Computed values

[LDA] HfCl4 (space group P2/c): computed smallest valence-to-conduction band gap at the same k-point = 3.705 eV